Computed values

Compound & Case & Method & Remark & ΔE$_{IS}$ vs. DB⁰ + NH$_{3}$(g) [eV] & Relative energy of the transition state (zero: separated neutral dangling bond and NH$_{3}$ gas molecule) [eV] & ΔE$_{FS}$ vs. DB⁰ + NH$_{3}$(g) [eV] \\
\hline
Ga dangling bond back-bonded to three As atoms near the Al$_{2}$O$_{3}$/In$_{0.5}$Ga$_{0.5}$As(110) interface & 1.2 Å into the In0.5Ga0.5As from interface 1, the upper (110) face of In0.5Ga0.5As against Al2O3, total charge 0, reaction: Ga• + NH3 → Ga-NH2 + H & HISS & one path at one site in one model; the dangling bond's spin starts on another atom; the released atom ends up bonded, not free; not checked against measurements & 0.04 & 1.31 & -0.61 \\